Computed values

When HgB24P10As10Sb5 (space group C2) is calculated with r2SCAN meta-GGA, the cell parameter a is 10.68 angstrom, the lattice constant b is 24.41 angstrom and the lattice parameter c is 7.561 angstrom.
When the ordered IrIn0.2Al0.8 (110) surface (space group P4/mmm, tetragonal) (8.4 Å slab) is calculated with r2SCAN meta-GGA, the electronic density of states near the Fermi level (within about 0.2 eV) is 0.414 states/eV per atom.
We ran r2SCAN meta-GGA on the ZrNbCGe (11-20) surface (space group P-3m1, trigonal) (6.5 Å slab) and found that its work function Φ is 3.65 eV.
We ran r2SCAN meta-GGA on CsK2CoO2 (space group I4/mmm) and found that its largest on-site spin moment is 1.753 Bohr magnetons.
When a neutral Hg vacancy (next to 2 S and 2 Se) in Hg3SSeTe (space group Imm2) (30-atom cell, from the pure elements) is calculated with r2SCAN+D4 (remark: doubtful), the energy of formation is 2.05 eV.
When SnAs (tin arsenide) (space group R3m, rhombohedral) is calculated with r2SCAN+D3(BJ), the ΔE_f is -0.06 eV per atom.
When Te substituting for Zr in BaZrO3 (space group I4/mcm) (1 in 8) is calculated with CAM-B3LYP, the calculated widest band gap in the vicinity of the Fermi level is 5.514 eV and the calculated HOMO-LUMO energy gap ΔE_HL is 5.514 eV. As measured, undoped BaZrO3 (cubic perovskite, Pm-3m) has a band gap of 5.3 eV.
When Te substituting for Cl in Na3InCl6 (space group R-3) (1 in 18) is calculated with DFT-LDA (remark: doubtful: it includes the strain energy of another functional's geometry), the substitution energy E_sub is 3.58 eV.
When Zr substituting for In in TiAl3-type Pd3In (space group I4/mmm) (1 in 8) is calculated with DFT-LDA (remark: doubtful: it includes the strain energy of another functional's geometry), the substitution energy E_sub is -1.40 eV.
We ran HISS on a nanosheet of HfTiSnS6 (space group Cm, monoclinic) (2 monolayers) (remark: doubtful) and found that its valence band maximum below the vacuum level is 7.45 eV.
We ran HSE06 hybrid DFT on the CaLa2ThN4 (100) surface (space group I4/mmm, tetragonal) (7.7 Å slab) and found that its calculated minimum direct band gap is 2.027 eV.
We ran B3PW91 on ferroelectric LiNbO3 (space group R3c) and found that its calculated widest band gap in the vicinity of the Fermi level is 5.330 eV and its calculated HOMO-LUMO energy gap ΔE_HL is 5.330 eV. In experiments on it, the band gap is 4.0 eV (approximate value).
We ran MACE-MPA-0 (machine-learned potential) on a neutral Mn vacancy (site 1 of 2) in Mn4GeS8 (space group R-3m) (26-atom cell, from the pure elements) (remark: doubtful: it relaxed to a cell whose proportions differ from the given one's by over 8%) and found that its energy of formation is 0.80 eV.
We ran N12 on Mn substituting for Ag in AgNCO (space group P21/m) (1 in 8) and found that its calculated widest band gap in the vicinity of the Fermi level is 0.851 eV and its calculated HOMO-LUMO energy gap ΔE_HL is 0.605 eV.
We ran r2SCAN meta-GGA on the Ir2Ni (001) surface (space group Pnma, orthorhombic) (11.8 Å slab) and found that its average nearest-neighbor distance is 2.548 angstrom, its separation of the film's two opposite outermost atomic planes is 10.32 angstrom and its separation of the closest pair of atoms is 2.496 angstrom.
When Ca6TiO8 (space group Fm-3m) is calculated with LAK (remark: doubtful: it includes the strain energy of another functional's geometry), the ΔE_f is -3.32 eV per atom.
We ran HSE06 hybrid DFT on neutral interstitial H (H_i) in SrTeO4 (strontium tellurate) (space group I41/a, tetragonal) (24-atom host supercell) and found that its calculated widest band gap in the vicinity of the Fermi level is 1.853 eV, its calculated HOMO-LUMO energy gap ΔE_HL is 1.429 eV, its total spin moment m_s of the cell is 1 Bohr magnetons and its largest on-site spin moment is 0.245 Bohr magnetons.
When Ni2Pd3AuZn6 (space group I4mm) is calculated with r2SCAN meta-GGA, the crystallographic density D_x is 10.57 g/cc, the average nearest-neighbor distance is 2.570 angstrom, the cell parameter a is 3.981 angstrom, the lattice parameter c is 20.33 angstrom, the mean bond length at the Au site for 13-fold coordination is 2.799 angstrom and the mean bond length at the Pd site for 13-fold coordination is 2.759 angstrom.
We ran DFT (PBEsol) on a film, in (100) orientation, of Sc5SbSe5 (film thickness ~12 Å, plane indexed on the ordered lattice, Bi replacing the outermost Sc atoms) and found that its E_vac − E_CBM is 3.92 eV.
When a substitutional O impurity at the C site (O_C) (next to 2 Hf and 4 Zr) in HfZr6C2N5 (space group Imm2, orthorhombic) (1 out of 4) is calculated with DFT (PBEsol), the substitution energy E_sub is -3.22 eV.
When the Ta3Te4 (0001) surface (space group P63/m, hexagonal) (8.9 Å slab) is calculated with HISS (remark: doubtful: it includes the strain energy of another functional's geometry), the surface energy γ is 0.94 J m-2.
When a substitutional As impurity at the Sb site (As_Sb) (next to 3 Al and 1 Ga) in ordered Ga0.625Al0.375Sb (space group Cmm2, orthorhombic) (1 out of 16) is calculated with SevenNet-0 (machine-learned potential), the substitution energy E_sub is -0.47 eV.
We ran DFT (PBEsol) on Y5Ta2O12 (space group C2/m, monoclinic) and found that its volume is 13.2 Å3/atom.
When Y3Cu8Ga (space group Cm, monoclinic) is calculated with rev-vdW-DF2, the electronic density of states near the Fermi level (within about 0.4 eV) is 0.550 states/eV per atom.
We ran r2SCAN meta-GGA on a neutral vacant Rh site (Vac_Rh) (4-fold site) in Yb4Rh7Ge6 (space group Im-3m, cubic) (relative to the pure elements, supercell of 34 atoms) (remark: doubtful) and found that its energy of formation is 2.06 eV.
We ran vdW-DF2 on Fe substituting for Ru in Sc4RuPd3 (space group P4/mmm) (1 in 4) (remark: doubtful: it includes the strain energy of another functional's geometry) and found that its substitution energy E_sub is 1.04 eV.
When HfTaNbC3 (space group P4mm, tetragonal) is calculated with HSE06 hybrid DFT, the electronic density of states near the Fermi level (within about 0.4 eV) is 0.247 states/eV per atom.
We ran DFT (PBEsol) on a substitutional As impurity at the Sn site (As_Sn) in Nb6IrSn (space group Pm-3, cubic) (1 out of 4) and found that its substitution energy E_sub is -0.65 eV.
When the MgGaNO (100) surface (space group Pca21, orthorhombic) (11.2 Å slab) is calculated with r2SCAN meta-GGA, the E_vac − E_CBM is 3.05 eV.
When a sheet of NbWS3Se (space group P21/m) (1 layer) is calculated with r2SCAN+rVV10+SOC (remark: doubtful), the work function Φ is 6.02 eV.
We ran r2SCAN meta-GGA on a substitutional Ru impurity at the Cu site (Ru_Cu) (5-fold site) in α-copper(II) orthovanadate (space group P-1, triclinic) (1 out of 6) and found that its largest on-site spin moment is 0.915 Bohr magnetons.
We ran HISS on a substitutional Sr impurity at the La site (Sr_La) in LaYbS3 (space group Cmcm, orthorhombic) (1 out of 6) and found that its electronic density of states near the Fermi level (within about 0.4 eV) is 0.555 states/eV per atom.